DFT results

Formula, System, Functional, Remark, Result
amorphous In-Ga-Zn oxide (In:Ga:Zn = 2:1:1), "O atom (bonded to 3 In and 1 Zn; 3.36 Å from the defect) at an O vacancy (charge +2; the missing O was bonded to 3 In and 1 Zn; nearest metals In at 2.4 Å, Zn at 2.5 Å, In at 2.6 Å, In at 2.6 Å and In at 3.4 Å)", r2SCAN, "not checked against measurements; a learned potential made the glass; without the cell's charged background, about 0.2 eV higher per unit of positive charge; with the core hole its sign may differ", O 1s XPS binding energy shift (initial-state approximation) referenced to the mean of all O sites in the defect-free film -0.18 eV; initial-state O 1s core-level binding energy shift relative to the same atom in the defect-free structure -0.15 eV
"a-InGaZnO4 (low density, 5.53 g/cc)", "O atom (bonded to 2 In, 1 Ga and 1 Zn; 2.36 Å from the defect) at an O vacancy (charge 0; the missing O was bonded to 2 In and 1 Ga; nearest metals In at 1.9 Å, In at 2.0 Å, Ga at 2.9 Å, Zn at 3.9 Å and Zn at 4.0 Å)", r2SCAN, not checked against measurements; a learned potential made the glass; with the core hole its sign may differ, O 1s XPS binding energy shift (initial-state approximation) referenced to the mean of all O sites in the defect-free film 0.10 eV; initial-state O 1s core-level binding energy shift relative to the same atom in the defect-free structure 0.14 eV
amorphous In-Ga-Zn oxide (In:Ga:Zn = 5:1:6), "O atom (bonded to 1 In, 1 Ga and 2 Zn; 2.79 Å from the defect) at an O vacancy holding one H (charge -1; as H on metal; the missing O was bonded to 1 In and 3 Zn; nearest metals Zn at 1.6 Å, Zn at 1.8 Å, In at 2.0 Å, Zn at 2.2 Å and Zn at 3.1 Å)", r2SCAN, "not checked against measurements; a learned potential made the glass; it may ionize in a larger cell; metals trap two of the electrons, and in HSE06 such forms are almost never as stable as charge +1; without the cell's charged background, about 0.2 eV higher per unit of positive charge; with the core hole its sign may differ", O 1s XPS binding energy shift (initial-state approximation) referenced to the mean of all O sites in the defect-free film 0.49 eV; initial-state O 1s core-level binding energy shift relative to the same atom in the defect-free structure -0.02 eV
amorphous indium gallium zinc oxide with an atomic ratio of In:Ga:Zn = 4:2:3, "O atom (bonded to 2 In and 1 Ga; 3.74 Å from the defect) at an O vacancy holding one H (charge +1; as H on metal; the missing O was bonded to 3 In and 1 Zn; nearest metals In at 2.1 Å, In at 2.3 Å, Zn at 2.4 Å, In at 2.7 Å and Zn at 3.1 Å)", r2SCAN, "not checked against measurements; a learned potential made the glass; without the cell's charged background, about 0.2 eV higher per unit of positive charge; with the core hole its sign may differ", O 1s XPS binding energy shift (initial-state approximation) referenced to the mean of all O sites in the defect-free film 0.34 eV; initial-state O 1s core-level binding energy shift relative to the same atom in the defect-free structure 0.06 eV
Ga2O3 in the amorphous phase, "O atom (neighbours Ga at 1.86 Å (which has 5 O), Ga at 1.90 Å (5 O), Ga at 1.91 Å (4 O)), defect-free quenched configuration #1", r2SCAN, not checked against measurements; a learned potential made the glass, O 1s XPS binding energy shift (initial-state approximation) referenced to the mean of all O sites in the defect-free film -0.07 eV
amorphous In-Zn oxide (In:Zn = 1:2), "O atom (of a hydroxyl; neighbours Zn at 2.04 Å (which has 4 O), In at 2.17 Å (4 O), In at 2.35 Å (6 O); H at 1.004 Å; 1.0 Å from the defect) at an O vacancy holding two H (charge +2; as one H on metal and a hydroxyl; the missing O was bonded to 2 In and 2 Zn; nearest metals Zn at 2.0 Å, In at 2.1 Å, In at 2.6 Å, Zn at 3.0 Å and Zn at 3.0 Å)", r2SCAN, "not checked against measurements; a learned potential made the glass; without the cell's charged background, about 0.2 eV higher per unit of positive charge; with the core hole its sign may differ", O 1s XPS binding energy shift (initial-state approximation) referenced to the mean of all O sites in the defect-free film 1.02 eV; initial-state O 1s core-level binding energy shift relative to the same atom in the defect-free structure 1.17 eV
amorphous In-Ga-O with In:Ga = 1:1, "O atom (bonded to 2 In and 1 Ga; 3.08 Å from the defect) at an O vacancy holding one H (charge +1; as H on metal; the missing O was bonded to 2 In and 1 Ga; nearest metals In at 1.8 Å, In at 2.0 Å, Ga at 2.8 Å, In at 3.6 Å and Ga at 3.7 Å)", r2SCAN, "not checked against measurements; a learned potential made the glass; includes a lasting rearrangement of the glass; without the cell's charged background, about 0.2 eV higher per unit of positive charge; with the core hole its sign may differ", O 1s XPS binding energy shift (initial-state approximation) referenced to the mean of all O sites in the defect-free film -0.54 eV; initial-state O 1s core-level binding energy shift relative to the same atom in the defect-free structure 0.09 eV
amorphous indium gallium zinc oxide with an atomic ratio of In:Ga:Zn = 1:1:2, "O atom (bonded to 2 Ga and 2 Zn; to 2 Ga and 1 Zn without the defect; 3.24 Å from the defect) at an O vacancy (charge 0; the missing O was bonded to 1 In and 2 Ga; nearest metals Ga at 1.5 Å, Ga at 1.6 Å, In at 2.3 Å, Zn at 3.1 Å and Ga at 3.4 Å)", r2SCAN, not checked against measurements; a learned potential made the glass; with the core hole its sign may differ, O 1s XPS binding energy shift (initial-state approximation) referenced to the mean of all O sites in the defect-free film 0.20 eV; initial-state O 1s core-level binding energy shift relative to the same atom in the defect-free structure 0.23 eV
amorphous In-Ga-Zn oxide (In:Ga:Zn = 1:3:2), "O atom (bonded to 2 In and 1 Zn; 2.86 Å from the defect) at interstitial H (charge +1; as a hydroxyl; nearest metals Ga at 2.4 Å, Zn at 2.5 Å, Ga at 2.9 Å, In at 3.0 Å and In at 3.0 Å)", r2SCAN, "not checked against measurements; a learned potential made the glass; without the cell's charged background, about 0.2 eV higher per unit of positive charge; with the core hole its sign may differ", O 1s XPS binding energy shift (initial-state approximation) referenced to the mean of all O sites in the defect-free film 0.08 eV; initial-state O 1s core-level binding energy shift relative to the same atom in the defect-free structure 0.39 eV
amorphous indium gallium zinc oxide with an atomic ratio of In:Ga:Zn = 1:3:6, "O atom (bonded to 1 Ga and 3 Zn; 3.28 Å from the defect) at an O vacancy (charge 0; the missing O was bonded to 4 Zn; nearest metals Zn at 1.6 Å, Zn at 1.7 Å, Zn at 1.8 Å, Zn at 1.9 Å and Zn at 2.7 Å)", r2SCAN, not checked against measurements; a learned potential made the glass; with the core hole its sign may differ, O 1s XPS binding energy shift (initial-state approximation) referenced to the mean of all O sites in the defect-free film 0.20 eV; initial-state O 1s core-level binding energy shift relative to the same atom in the defect-free structure -0.03 eV
amorphous indium gallium zinc oxide with an atomic ratio of In:Ga:Zn = 4:1:1, "O atom (neighbours In at 2.17 Å (which has 6 O), In at 2.20 Å (6 O), In at 2.35 Å (6 O), In at 2.36 Å (5 O); 3.47 Å from the defect) at an O vacancy holding one H (charge -1; as H on metal; the missing O was bonded to 4 In; nearest metals In at 1.8 Å, In at 2.0 Å, In at 2.6 Å, In at 2.8 Å and In at 3.4 Å)", r2SCAN, "not checked against measurements; a learned potential made the glass; it may ionize in a larger cell; metals trap two of the electrons, and in HSE06 such forms are almost never as stable as charge +1; without the cell's charged background, about 0.2 eV higher per unit of positive charge; with the core hole its sign may differ", O 1s XPS binding energy shift (initial-state approximation) referenced to the mean of all O sites in the defect-free film -0.05 eV; initial-state O 1s core-level binding energy shift relative to the same atom in the defect-free structure 0.39 eV
amorphous indium gallium zinc oxide with an atomic ratio of In:Ga:Zn = 10:1:1, "O atom (bonded to 3 In; 2.32 Å from the defect) at interstitial H (charge -1; as a hydroxyl; nearest metals In at 2.6 Å, Ga at 2.6 Å, Ga at 2.8 Å, In at 2.8 Å and In at 3.1 Å)", r2SCAN, "not checked against measurements; a learned potential made the glass; it may ionize in a larger cell; metals trap two of the electrons, and in HSE06 such forms are almost never as stable as charge +1; includes a lasting rearrangement of the glass; without the cell's charged background, about 0.2 eV higher per unit of positive charge; with the core hole its sign may differ", O 1s XPS binding energy shift (initial-state approximation) referenced to the mean of all O sites in the defect-free film 0.10 eV; initial-state O 1s core-level binding energy shift relative to the same atom in the defect-free structure 0.13 eV
amorphous Ga-Zn-O with Ga:Zn = 1:5, "O atom (bonded to 1 Ga and 3 Zn; 3.57 Å from the defect) at an O vacancy (charge 0; the missing O was bonded to 4 Zn; nearest metals Zn at 1.4 Å, Zn at 1.9 Å, Zn at 1.9 Å, Ga at 3.3 Å and Zn at 3.5 Å)", r2SCAN, not checked against measurements; a learned potential made the glass; with the core hole its sign may differ, O 1s XPS binding energy shift (initial-state approximation) referenced to the mean of all O sites in the defect-free film -0.30 eV; initial-state O 1s core-level binding energy shift relative to the same atom in the defect-free structure -0.14 eV
amorphous Ga-Zn-O with Ga:Zn = 1:1, "O atom (bonded to 2 Ga and 1 Zn; 3.21 Å from the defect) at interstitial H (charge -1; as a hydroxyl; nearest metals Ga at 2.5 Å, Ga at 2.5 Å, Zn at 2.5 Å, Zn at 2.6 Å and Zn at 2.8 Å)", r2SCAN, "not checked against measurements; a learned potential made the glass; metals trap two of the electrons, and in HSE06 such forms are almost never as stable as charge +1; without the cell's charged background, about 0.2 eV higher per unit of positive charge; with the core hole its sign may differ", O 1s XPS binding energy shift (initial-state approximation) referenced to the mean of all O sites in the defect-free film 0.00 eV; initial-state O 1s core-level binding energy shift relative to the same atom in the defect-free structure -0.10 eV
amorphous indium gallium zinc oxide with an atomic ratio of In:Ga:Zn = 2:2:1, "O atom (bonded to 2 In, 1 Ga and 1 Zn; 2.99 Å from the defect) at interstitial H (charge +1; as a hydroxyl; nearest metals Ga at 2.3 Å, Ga at 2.3 Å, Zn at 2.4 Å, Zn at 2.5 Å and In at 2.6 Å)", r2SCAN, "not checked against measurements; a learned potential made the glass; includes a lasting rearrangement of the glass; without the cell's charged background, about 0.2 eV higher per unit of positive charge; with the core hole its sign may differ", O 1s XPS binding energy shift (initial-state approximation) referenced to the mean of all O sites in the defect-free film 0.07 eV; initial-state O 1s core-level binding energy shift relative to the same atom in the defect-free structure 0.09 eV
amorphous In-Ga-Zn oxide (In:Ga:Zn = 3:2:1), "O atom (bonded to 2 In and 1 Ga; 3.82 Å from the defect) at an O vacancy (charge +2; the missing O was bonded to 2 In, 1 Ga and 1 Zn; nearest metals Zn at 2.5 Å, In at 2.8 Å, Ga at 2.8 Å, In at 3.3 Å and In at 3.5 Å)", r2SCAN, "not checked against measurements; a learned potential made the glass; includes a lasting rearrangement of the glass; without the cell's charged background, about 0.2 eV higher per unit of positive charge; with the core hole its sign may differ", O 1s XPS binding energy shift (initial-state approximation) referenced to the mean of all O sites in the defect-free film 0.62 eV; initial-state O 1s core-level binding energy shift relative to the same atom in the defect-free structure 0.08 eV
amorphous indium gallium zinc oxide with an atomic ratio of In:Ga:Zn = 2:3:1, "O atom (bonded to 3 Ga; 2.87 Å from the defect) at interstitial H (charge +1; as a hydroxyl; nearest metals Ga at 2.6 Å, In at 2.6 Å, Ga at 2.7 Å, In at 2.8 Å and In at 3.0 Å)", r2SCAN, "not checked against measurements; a learned potential made the glass; without the cell's charged background, about 0.2 eV higher per unit of positive charge; with the core hole its sign may differ", O 1s XPS binding energy shift (initial-state approximation) referenced to the mean of all O sites in the defect-free film 0.74 eV; initial-state O 1s core-level binding energy shift relative to the same atom in the defect-free structure -0.11 eV
amorphous In-Zn-O with In:Zn = 1:3, "O atom (bonded to 2 In and 2 Zn; 3.87 Å from the defect) at an O vacancy holding two H (charge 0; as two H on metals; the missing O was bonded to 1 In and 3 Zn; nearest metals Zn at 1.9 Å, Zn at 2.1 Å, Zn at 2.2 Å, In at 2.3 Å and Zn at 3.0 Å)", r2SCAN, not checked against measurements; a learned potential made the glass; with the core hole its sign may differ, O 1s XPS binding energy shift (initial-state approximation) referenced to the mean of all O sites in the defect-free film -0.34 eV; initial-state O 1s core-level binding energy shift relative to the same atom in the defect-free structure 0.00 eV
amorphous In-Ga-O with In:Ga = 2:1, "O atom (bonded to 3 In and 1 Ga; 3.35 Å from the defect) at an O vacancy (charge +2; the missing O was bonded to 3 In and 1 Ga; nearest metals In at 2.1 Å, Ga at 2.1 Å, In at 2.4 Å, In at 2.7 Å and Ga at 3.1 Å)", r2SCAN, "not checked against measurements; a learned potential made the glass; without the cell's charged background, about 0.2 eV higher per unit of positive charge; with the core hole its sign may differ", O 1s XPS binding energy shift (initial-state approximation) referenced to the mean of all O sites in the defect-free film 0.74 eV; initial-state O 1s core-level binding energy shift relative to the same atom in the defect-free structure 0.19 eV
amorphous indium gallium zinc oxide with an atomic ratio of In:Ga:Zn = 3:1:2, "O atom (bonded to 3 In; 3.99 Å from the defect) at an O vacancy (charge 0; the missing O was bonded to 2 In, 1 Ga and 1 Zn; nearest metals Ga at 1.5 Å, In at 1.9 Å, Zn at 2.0 Å, In at 2.6 Å and Ga at 3.0 Å)", r2SCAN, not checked against measurements; a learned potential made the glass; with the core hole its sign may differ, O 1s XPS binding energy shift (initial-state approximation) referenced to the mean of all O sites in the defect-free film -0.71 eV; initial-state O 1s core-level binding energy shift relative to the same atom in the defect-free structure -0.08 eV
amorphous In-Ga-Zn oxide (In:Ga:Zn = 1:4:1), "O atom (of a hydroxyl; neighbours Ga at 1.86 Å (which has 4 O), Zn at 2.02 Å (5 O); H at 0.969 Å; 0.97 Å from the defect) at interstitial H (charge +1; as a hydroxyl; nearest metals Ga at 2.3 Å, Zn at 2.5 Å, Ga at 2.5 Å, Ga at 2.5 Å and Zn at 2.8 Å)", r2SCAN, "not checked against measurements; a learned potential made the glass; without the cell's charged background, about 0.2 eV higher per unit of positive charge; with the core hole its sign may differ", O 1s XPS binding energy shift (initial-state approximation) referenced to the mean of all O sites in the defect-free film 0.71 eV; initial-state O 1s core-level binding energy shift relative to the same atom in the defect-free structure 1.34 eV
amorphous Ga-Zn-O with Ga:Zn = 1:2, "O atom (bonded to 4 Zn; 3.01 Å from the defect) at an O vacancy holding one H (charge -1; as H on metal; the missing O was bonded to 4 Zn; nearest metals Zn at 1.6 Å, Zn at 1.8 Å, Zn at 1.9 Å, Zn at 2.1 Å and Zn at 2.9 Å)", r2SCAN, "not checked against measurements; a learned potential made the glass; it may ionize in a larger cell; metals trap two of the electrons, and in HSE06 such forms are almost never as stable as charge +1; without the cell's charged background, about 0.2 eV higher per unit of positive charge; with the core hole its sign may differ", O 1s XPS binding energy shift (initial-state approximation) referenced to the mean of all O sites in the defect-free film -0.64 eV; initial-state O 1s core-level binding energy shift relative to the same atom in the defect-free structure -0.26 eV
amorphous indium gallium zinc oxide with an atomic ratio of In:Ga:Zn = 5:1:3, "O atom (bonded to 4 Zn; 3.67 Å from the defect) at interstitial H (charge -1; as a hydroxyl; nearest metals Zn at 2.4 Å, Zn at 2.5 Å, In at 2.5 Å, In at 2.9 Å and In at 3.3 Å)", r2SCAN, "not checked against measurements; a learned potential made the glass; it may ionize in a larger cell; metals trap two of the electrons, and in HSE06 such forms are almost never as stable as charge +1; includes a lasting rearrangement of the glass; without the cell's charged background, about 0.2 eV higher per unit of positive charge; with the core hole its sign may differ", O 1s XPS binding energy shift (initial-state approximation) referenced to the mean of all O sites in the defect-free film 0.47 eV; initial-state O 1s core-level binding energy shift relative to the same atom in the defect-free structure -0.09 eV
amorphous indium gallium zinc oxide with an atomic ratio of In:Ga:Zn = 1:2:1, "O atom (bonded to 2 Ga and 1 Zn; 3.64 Å from the defect) at interstitial H (charge -1; as H on metal; nearest metals Zn at 1.5 Å, Ga at 2.1 Å, In at 3.3 Å, Zn at 3.4 Å and Ga at 3.5 Å)", r2SCAN, "not checked against measurements; a learned potential made the glass; usually not the lowest form at this charge; includes a lasting rearrangement of the glass; without the cell's charged background, about 0.2 eV higher per unit of positive charge; with the core hole its sign may differ", O 1s XPS binding energy shift (initial-state approximation) referenced to the mean of all O sites in the defect-free film 0.31 eV; initial-state O 1s core-level binding energy shift relative to the same atom in the defect-free structure 0.09 eV